| formula | system | method | remark | result |
|---|---|---|---|---|
| amorphous TiO₂ with 4.1 OH/nm² | reaction [C6H6N]* + TiCl4 → Cl* + [C6H6N]TiCl3 at a full inhibitor layer of aniline (bound by aniline + OH* → C6H6N* + H2O; 2.7 per nm²), less one molecule per cell,, 1.46 nm² supercell, gas pressure 10 Pa | transition-state theory on rev-vdW-DF2//r²SCAN+rVV10 | not checked against measurements; from a constrained structure, not a true saddle; one patch of a glass that a learned potential made; the products lie above the transition state; with estimated vibrations | log k (base 10, k in s⁻¹) for the surface reaction from the adsorbed state at 250 °C 2.3 |
| amorphous Al₂O₃ with 7.2 OH/nm² | reaction Ru(tmm)(CO)3 → Ru(tmm)(CO)2* + CO (Ru(tmm)(CO)3 = tricarbonyl(trimethylenemethane)ruthenium) at a full inhibitor layer of acetic acid (bound by AcOH + OH* → C2H3O2* + H2O; 5.4 per nm²), less one molecule per cell,, 1.11 nm² supercell, gas pressure 10 Pa | transition-state theory on ωB97M-V//r²SCAN+rVV10 | not checked against measurements; from a constrained structure, not a true saddle; one patch of a glass that a learned potential made; the reference layer relaxed to a lower form; the slab has a lower form; with estimated vibrations | log k (base 10, k in s⁻¹) for the surface reaction from the adsorbed state at 250 °C -15.8 |
| amorphous SiO₂ with 4.1 OH/nm² | reaction O-[C4H12NSi]* + Hf(MeCp)2Me(OMe) → O-Hf(MeCp)2(OMe)* + [C4H12NSi]Me (Hf(MeCp)2Me(OMe) = methoxo(methyl)bis(methylcyclopentadienyl)hafnium) at a full inhibitor layer of bis(dimethylamino)dimethylsilane (bound by SiMe2(NMe2)2 + H* → SiC4H12N* + C2H7N; 2.1 per nm²), less one molecule per cell,, 1.45 nm² supercell, gas pressure 10 Pa | transition-state theory on HSE06-D3(BJ)//r²SCAN+rVV10 | not checked against measurements; a higher saddle may lie on the way; from a constrained structure, not a true saddle; one patch of a glass that a learned potential made; the reference layer relaxed to a lower form; the slab has a lower form; with estimated vibrations | log k (base 10, k in s⁻¹) for the surface reaction from the adsorbed state at 250 °C -18.8 |
| clean Ru(0001) | reaction HfCp2Cl2 → C10H9Cl2Hf* + H* (by C-H scission; HfCp2Cl2 = dichlorobis(cyclopentadienyl)hafnium), 1.01 nm² supercell, gas pressure 10 Pa | transition-state theory on optB88-vdW//r²SCAN+rVV10 | r2SCAN+rVV10 missed its lab check on sticking probabilities; a higher saddle may lie on the way; a lower path may exist; other bonds change too; with estimated vibrations | log k (base 10, k in s⁻¹) for the surface reaction from the adsorbed state at 250 °C 12.0; base-10 logarithm of the reverse rate coefficient in s⁻¹ at 250 °C 7.9; log10 of the reaction probability at 250 °C 0.0 |
| amorphous HfO₂ with 6.7 OH/nm² | reaction O-[C5H13O2Si]* + Hf(OtBu)4 → O-Hf(OtBu)3* + [C5H13O2Si]OtBu* (Hf(OtBu)4 = tetrakis(tert-butoxo)hafnium) at a full inhibitor layer of trimethoxy(propyl)silane (bound by Si(nPr)(OMe)3 + H* → SiC5H13O2* + CH4O; 2.5 per nm²), less one molecule per cell,, 1.19 nm² supercell, gas pressure 10 Pa | transition-state theory on ωB97M-V//r²SCAN+rVV10 | not checked against measurements; an unconfirmed saddle; crowded by its periodic images; one patch of a glass that a learned potential made; with estimated vibrations | log k (base 10, k in s⁻¹) for the surface reaction from the adsorbed state at 250 °C -4.2 |
| amorphous Ta₂O₅ with 4.7 OH/nm² | reaction O-H* + Mo(NtBu)2(NMe2)2 → O-Mo(NtBu)(NHtBu)(NMe2)2* (Mo(NtBu)2(NMe2)2 = bis(tert-butylimido)bis(dimethylamido)molybdenum), 1.27 nm² supercell, gas pressure 10 Pa | transition-state theory on rev-vdW-DF2//r²SCAN+rVV10 | this method missed its lab check on sticking probabilities; a lower, reacted state exists; crowded by its periodic images; one patch of a glass that a learned potential made; the slab has a lower form; with estimated vibrations | log k (base 10, k in s⁻¹) for the surface reaction from the adsorbed state at 250 °C 8.0 |
| amorphous Si₃N₄ with 4.3 NH₂ and 4.3 NH per 100 Å² of surface | reaction Ru(C6H6)(chd) → Ru(C6H6)* + chd (Ru(C6H6)(chd) = (benzene)(1,3-cyclohexadiene)ruthenium) at a full inhibitor layer of acetylacetone (enol) (bound by Hacac + NH2* → C5H7O2* + NH3; 3.4 per nm²), 1.16 nm² supercell, gas pressure 10 Pa | transition-state theory on rev-vdW-DF2//r²SCAN+rVV10 | not checked against measurements; a structure isn't fully relaxed; from a constrained structure, not a true saddle; its edge-sharing tetrahedra may be unusually reactive; one patch of a glass that a learned potential made; other bonds change too; the slab has a lower form; with estimated vibrations | log k (base 10, k in s⁻¹) for the surface reaction from the adsorbed state at 250 °C -57.1 |
| clean W(110) | reaction Ru(tmm)(CO)3 → Ru(tmm)(CO)2* + CO* (Ru(tmm)(CO)3 = tricarbonyl(trimethylenemethane)ruthenium) at a full inhibitor layer of (dimethylamino)trimethylsilane (bound by SiMe3(NMe2) → SiC5H14N* + ½ H2; 2.0 per nm²), 1.48 nm² supercell, gas pressure 10 Pa | transition-state theory on optB88-vdW//r²SCAN+rVV10 | not checked against measurements; from a constrained structure, not a true saddle; the inhibitors move aside, over an unknown barrier; the rate leaves out the wait in a deeper state, so may be far too fast; the top may be a constrained point on the way into the layer; with estimated vibrations | log k (base 10, k in s⁻¹) for the surface reaction from the adsorbed state at 250 °C -5.0 |